Calculated properties

We ran r²SCAN+rVV10 on the etch step (*O)Si(OH)3 + H2O(g) + H2O(g) → *OH + H2O(g) + Si(OH)4(g) (H2O breaking the last Si-O back bond, with a second H2O as the proton's relay; once the site has reacted with 2 H2O) on hydroxylated α-cristobalite SiO₂(101) with 4.9 single silanols per nm² (1.63 nm^2 surface supercell) and found that its new O–H bond length in the product is 0.97 Å.